Calculated properties

| Formula | Symmetry | System | Functional | Remark | Electron effective mass [m_e] |
|---|---|---|---|---|---|
| Li2C2N2TeSe | P3m1 | - | PBEsol | - | 1.25 |
| BiCsSSe | R3m | under biaxial strain of -0.8% in the (0001) plane | LDA | - | 0.19 |
| brannerite-type ZnV2O6 | C2/m | - | PBEsol | doubtful | 1.56 |
| UBi2O6 | P-3m1 | +2% biaxial strain in the (0001) plane | HISS | - | 3.64 |
| Li2Si3O7 | Pbcm | +1.6% uniaxial strain along [100] | PBEsol | - | 0.55 |
| SeO3 (selenium(VI) oxide) | Cmcm | - | r2SCAN+D3(BJ) | - | 0.68 |
| C6H14Te5 | C2 | at 3 GPa | MS-B86bl | doubtful | 1.13 |
| C18H12P4 | P-1 | under 2 GPa | rVV10 | - | 0.45 |
| LiRbSiF6 | P312 | - | r2SCAN | - | 0.64 |
| rhombohedral lanthanum aluminum oxide | - | [1-100]–[11-20] shear strain: +1.2% | PBEsol+D3(BJ) | - | 0.62 |
| In2NaAgS4 | I-42m | - | r2SCAN | - | 0.21 |
| SnC2N2O2 | P-1 | - | LAK | - | 0.97 |